1. trigonal Ta$_{2}$C (10$\bar{1}$0) contact on cubic CaO (100): r2SCAN+rVV10 with HSE06 band edges (remark: this method failed a lab check: a barrier's change between two metals on one substrate) barrier height Φ$_{Bn}$ 0.646 eV, barrier height Φ$_{Bp}$ 4.67 eV
2. I4/mcm Mo2B(001) on F-43m GaP(100): r2SCAN+rVV10 with HSE06 band edges (remark: this method failed a lab check: a barrier's change between two metals on one substrate) barrier height Φ$_{Bn}$ 1.58 eV, barrier height Φ$_{Bp}$ 0.634 eV
3. cubic Pt (100) contact on cubic Ge (100): r2SCAN+rVV10 with HSE06 band edges (remark: this method failed a lab check: a barrier's change between two metals on one substrate) barrier height Φ$_{Bn}$ 0.599 eV, barrier height Φ$_{Bp}$ 0.0721 eV [expt.: Pt on Ge: Schottky barrier for electrons 0.58 eV (n-type, I-V)]
4. cubic Al (111) contact on cubic Cs$_{2}$TeCl$_{6}$ (111): r2SCAN+rVV10 with HSE06 band edges (remark: this method failed a lab check: a barrier's change between two metals on one substrate) barrier height Φ$_{Bn}$ 1.40 eV, barrier height Φ$_{Bp}$ 1.79 eV
5. P63/mmc Co(0001) on Fm-3m CdF2(111), fit 2: r2SCAN+rVV10 with HSE06 band edges (remark: this method failed a lab check: a barrier's change between two metals on one substrate) barrier height Φ$_{Bn}$ 0.604 eV, barrier height Φ$_{Bp}$ 4.62 eV
6. tetragonal Cr$_{5}$B$_{3}$ (101) contact on orthorhombic Na$_{2}$PtO$_{2}$ (010): r2SCAN+rVV10 with HSE06 band edges (remark: this method failed a lab check: a barrier's change between two metals on one substrate) barrier height Φ$_{Bn}$ 1.73 eV, barrier height Φ$_{Bp}$ 1.46 eV
7. cubic VTc (110) contact on tetragonal SnF$_{4}$ (001), fit 2: r2SCAN+rVV10 with HSE06 band edges (remark: this method failed a lab check: a barrier's change between two metals on one substrate) barrier height Φ$_{Bn}$ 0.462 eV, barrier height Φ$_{Bp}$ 5.08 eV
8. cubic Au (111) contact on tetragonal MgF$_{2}$ (100): r2SCAN+rVV10 with HSE06 band edges (remark: this method failed a lab check: a barrier's change between two metals on one substrate) barrier height Φ$_{Bn}$ 3.39 eV, barrier height Φ$_{Bp}$ 6.24 eV
9. trigonal PtSe$_{2}$ (0001) contact on rhombohedral KLaTe$_{2}$ (0001), fit 2: r2SCAN+rVV10 with HSE06 band edges (remark: this method failed a lab check: a barrier's change between two metals on one substrate) barrier height Φ$_{Bn}$ 2.03 eV, barrier height Φ$_{Bp}$ -0.0722 eV
10. cubic NdPt$_{2}$ (100) contact on cubic CdF$_{2}$ (110), fit 2: r2SCAN+rVV10 with HSE06 band edges (remark: this method failed a lab check: a barrier's change between two metals on one substrate; 4f levels left out) barrier height Φ$_{Bn}$ -0.136 eV, barrier height Φ$_{Bp}$ 5.36 eV
11. orthorhombic CaAg (010) contact on hexagonal AlN (10$\bar{1}$0): r2SCAN+rVV10 with HSE06 band edges (remark: this method failed a lab check: a barrier's change between two metals on one substrate) barrier height Φ$_{Bn}$ 2.49 eV, barrier height Φ$_{Bp}$ 3.15 eV
12. Fm-3m Pt(111) on P2/c ScTaO4(110): r2SCAN+rVV10 with HSE06 band edges (remark: this method failed a lab check: a barrier's change between two metals on one substrate) barrier height Φ$_{Bn}$ 2.54 eV, barrier height Φ$_{Bp}$ 3.25 eV
13. tetragonal TaNi$_{2}$ (001) contact on hexagonal GaN (10$\bar{1}$0): r2SCAN+rVV10 with HSE06 band edges (remark: this method failed a lab check: a barrier's change between two metals on one substrate) barrier height Φ$_{Bn}$ 1.29 eV, barrier height Φ$_{Bp}$ 1.91 eV
14. cubic Co (100) contact on TiO$_{2}$ (112) [I4$_{1}$/amd]: r2SCAN+rVV10 with HSE06 band edges (remark: this method failed a lab check: a barrier's change between two metals on one substrate) barrier height Φ$_{Bn}$ 0.252 eV, barrier height Φ$_{Bp}$ 3.34 eV
15. cubic ZrMo$_{2}$ (110) contact on cubic CdF$_{2}$ (110): r2SCAN+rVV10 with HSE06 band edges (remark: this method failed a lab check: a barrier's change between two metals on one substrate) barrier height Φ$_{Bn}$ 0.0607 eV, barrier height Φ$_{Bp}$ 5.16 eV
16. P4/mmm MnAl(001) on Fm-3m CaS(100), fit 2: r2SCAN+rVV10 with HSE06 band edges (remark: this method failed a lab check: a barrier's change between two metals on one substrate) barrier height Φ$_{Bn}$ 0.507 eV, barrier height Φ$_{Bp}$ 2.89 eV